Calculated properties

## amorphous In-Ga-Zn oxide (In:Ga:Zn = 1:4:1), O atom (bonded to 2 Ga and 2 Zn; 3.37 Å from the defect) at interstitial H (charge +1; as a hydroxyl; nearest metals Ga at 2.4 Å, Ga at 2.4 Å, Ga at 2.7 Å, In at 3.1 Å and Ga at 3.1 Å)
r²SCAN results
remark: such values missed their lab check; a learned potential made the glass
NQCC C_Q for ¹⁷O: 4.94 MHz
quadrupolar asymmetry: 0.07

## bimolecular gas-phase exchange Ta(CH3O)5 + Al(CH3)3 → Ta(CH3O)4(CH3) + Al(CH3O)(CH3)2
collision-limit rate theory on r2SCAN-D4//ωB97X-D3(BJ) results
remark: not checked against measurements; no saddle was found, and the real rate may be far lower; the pair may be trapped as a complex
log10 of the upper-bound bimolecular rate constant in cm³/(molecule·s) at 100 °C (high-pressure limit): -9.7
log10 of the upper-bound bimolecular rate constant in cm³/(molecule·s) at 200 °C (high-pressure limit): -9.6
log10 of the upper-bound bimolecular rate constant in cm³/(molecule·s) at 300 °C (high-pressure limit): -9.6
log10 of the upper-bound bimolecular rate constant in cm³/(molecule·s) at 400 °C (high-pressure limit): -9.5

## C_O near the a-SiO2/a-InGaZnO4 interface (model 2), 3.4 angstroms inside the InGaZnO4 (amorphous) from interface 2
TASK results
remark: one site in one model; a metastable level in HSE06; includes a wider rearrangement of the stack; the same calculation in HSE06 missed its lab check
thermodynamic transition level ε(+3/+2) relative to the valence band maximum of amorphous InGaZnO4: 1.37 eV
thermodynamic transition level ε(0/-1) relative to the valence band maximum of amorphous InGaZnO4: 1.24 eV

## reaction NH3* + I* → NH2* + HI* on Si-terminated Mo5Si3(110)
rev-vdW-DF2 results
d_TS(N-H), breaking bond: 2.25 Å
H-I bond length in the transition state (forming bond): 1.70 Å
magnitude of the imaginary vibrational wavenumber at the saddle point, slab kept rigid: 350 cm^-1
Bader charge on the adsorbate in the transition state (net): -0.66 e
ZPE correction to E_a,fwd: -0.19 eV